Q: What does r2SCAN on HSE06 geometries give for a vacancy of N in h-BN (P63/mmc) (at the measured lattice, charge 0, spin 1/2, about Cs symmetry, nucleus: N with 3 B at 1.44 to 1.45 Å, 4.38 Å from the atom with the most spin, mean of 2 alike)?
A: The ¹⁴N quadrupole coupling constant e²qQ/h is -0.03 MHz and the spin-up minus spin-down electron count in the atom's Voronoi cell is 0.009 electrons.

Q: What does r2SCAN on HSE06 geometries give for a vacancy–aluminum defect pair (V_{N}–Al_{Si}) in β-silicon nitride (P63/m) (charge +1, spin 1/2, on the N site with 3 Si at a mean 1.73 Å, about Cs symmetry, nucleus: N with 3 Si at 1.69 to 1.76 Å, 1.69 Å from the atom with the most spin, mean of 2 alike, the lower in isotropic coupling's size of 2 such) (remark: this charge is never the stable one)?
A: The ¹⁴N quadrupole coupling constant e²qQ/h is -2.20 MHz and the spin-up minus spin-down electron count in the atom's Voronoi cell is 0.026 electrons.

Q: What does HSE give for the gallium self-interstitial in GaN (gallium nitride) (charge +2, spin 1/2, about C3v symmetry, nucleus: N with 4 Ga at 1.93 to 1.95 Å, 5.85 Å from the atom with the most spin, mean of 3 alike) (remark: the sign means little, as η is near 1)?
A: The ¹⁴N quadrupole coupling constant e²qQ/h is 0.12 MHz and the η is 0.92.

Task: estimate the DD-PBE0 on HSE06 geometries result for a nitrogen–hydrogen defect pair (N_{i}–H_{i}) in monoclinic hafnium oxide (charge +1, spin 1/2, about C1 symmetry, nucleus: N with 1 H at 1.05 Å, 1 O at 1.35 Å and 4 Hf at 2.18 to 2.83 Å, part of the defect and with the most spin) (remark: this charge is never the stable one; the sign means little, as η is near 1).
Answer: ¹⁴N quadrupole coupling constant e²qQ/h -4.78 MHz

Task: estimate the r2SCAN on HSE06 geometries result for a vacancy–oxygen defect pair (V_{N}–O_{N}) in AlN (aluminum nitride) (charge +1, spin 1/2, about Cs symmetry, nucleus: N with 4 Al at 1.87 to 1.90 Å, 3.68 Å from the atom with the most spin, mean of 2 alike).
Answer: ¹⁴N quadrupole coupling constant e²qQ/h 0.24 MHz and spin-up minus spin-down electron count in the atom's Voronoi cell 0.025 electrons

Task: estimate the r2SCAN on HSE06 geometries result for N on As's site next to a vacancy of Ga in zinc-blende GaAs (F-43m) (charge -1, spin 1, about Cs symmetry, nucleus: N with 3 Ga at 1.92 Å, part of the defect, 4.34 Å from the atom with the most spin).
Answer: ¹⁴N quadrupole coupling constant e²qQ/h -3.27 MHz and spin-up minus spin-down electron count in the atom's Voronoi cell 0.028 electrons

Task: estimate the r2SCAN on HSE06 geometries result for N on O's site in InGaZnO4 (P2/m) (Ga and Zn ordered in rows, charge 0, spin 1/2, on the O site with 2 Ga and 2 Zn at a mean 2.03 Å, about Cs symmetry, nucleus: N with 2 Ga at 1.92 Å and 1 Zn at 1.98 Å, part of the defect and with the most spin).
Answer: ¹⁴N quadrupole coupling constant e²qQ/h 4.23 MHz and spin-up minus spin-down electron count in the atom's Voronoi cell 0.815 electrons

Task: estimate the r2SCAN on HSE06 geometries result for a nitrogen atom occupying an oxygen lattice site in theta-alumina (charge +2, spin 1/2, on the O site with 3 Al at a mean 1.83 Å, about C1 symmetry, nucleus: N with 1 O at 1.38 Å and 2 Al at 1.91 to 2.08 Å, part of the defect and with the most spin).
Answer: ¹⁴N quadrupole coupling constant e²qQ/h -6.95 MHz and spin-up minus spin-down electron count in the atom's Voronoi cell 0.701 electrons

Task: estimate the r2SCAN on HSE06 geometries result for a vacancy–aluminum defect pair (V_{O}–Al_{Si}) in sinoite (disilicon dinitride oxide) (charge 0, spin 1/2, about C1 symmetry, nucleus: N with 3 Si at 1.71 to 1.74 Å, 1.71 Å from the atom with the most spin, the highest in isotropic coupling's size of 3 such) (remark: this charge is never the stable one).
Answer: ¹⁴N quadrupole coupling constant e²qQ/h -2.16 MHz and spin-up minus spin-down electron count in the atom's Voronoi cell 0.067 electrons

Q: What does r2SCAN on HSE06 geometries give for a hydrogen–nitrogen defect pair (H_{i}–N_{C}) in diamond (carbon) (charge +1, spin 1/2, about C3v symmetry, nucleus: N with 1 H at 1.07 Å and 3 C at 1.49 Å, part of the defect, 2.27 Å from the atom with the most spin)?
A: The ¹⁴N quadrupole coupling constant e²qQ/h is -2.71 MHz and the spin-up minus spin-down electron count in the atom's Voronoi cell is 0.224 electrons.

Q: What does r2SCAN on HSE06 geometries give for Ge on In's site next to N on O's site in bixbyite In2O3 (Ia-3) (charge +1, spin 1/2, on the In site with 6 O at a mean 2.18 Å, about C1 symmetry, nucleus: N with 1 Ge at 1.96 Å and 3 In at 2.21 to 2.50 Å, part of the defect and with the most spin) (remark: this charge is never the stable one)?
A: The ¹⁴N quadrupole coupling constant e²qQ/h is 4.58 MHz and the spin-up minus spin-down electron count in the atom's Voronoi cell is 0.806 electrons.

Q: What does r2SCAN on HSE06 geometries give for a nitrogen atom occupying an oxygen lattice site in anatase (titanium dioxide) (charge +2, spin 1/2, about Cs symmetry, nucleus: N with 1 O at 1.37 Å and 3 Ti at 1.97 to 2.69 Å, part of the defect and with the most spin) (remark: this charge is never the stable one; the sign means little, as η is near 1)?
A: The ¹⁴N quadrupole coupling constant e²qQ/h is -4.86 MHz.

Q: What does DD-PBE0 on HSE06 geometries give for a nitrogen–antimony defect pair (N_{i}–Sb_{Si}) in Si (silicon) (charge +1, spin 1/2, about Cs symmetry, nucleus: N with 3 Si at 1.73 to 1.77 Å, part of the defect, 1.73 Å from the atom with the most spin) (remark: sensitive to the k-mesh)?
A: The ¹⁴N quadrupole coupling constant e²qQ/h is -2.48 MHz and the spin-up minus spin-down electron count in the atom's Voronoi cell is 0.018 electrons.

Q: What does r2SCAN on HSE06 geometries give for a nitrogen–nitrogen defect pair (N_{O}–N_{O}) in quartz (silica) (P3221) (charge -1, spin 1/2, about C1 symmetry, nucleus: N with 2 Si at 1.67 Å, part of the defect and with the most spin) (remark: HSE06, which gave the structure, may spread the hole too far)?
A: The ¹⁴N quadrupole coupling constant e²qQ/h is 3.65 MHz and the spin-up minus spin-down electron count in the atom's Voronoi cell is 0.574 electrons.

Q: What does r2SCAN on HSE06 geometries give for a nitrogen atom occupying an oxygen lattice site in cubic yttrium oxide (Ia-3) (charge +3, spin 1, about C1 symmetry, nucleus: N with 1 O at 1.26 Å and 3 Y at 2.45 to 2.72 Å, part of the defect and with the most spin) (remark: this charge is never the stable one)?
A: The ¹⁴N quadrupole coupling constant e²qQ/h is 2.28 MHz and the spin-up minus spin-down electron count in the atom's Voronoi cell is 1.269 electrons.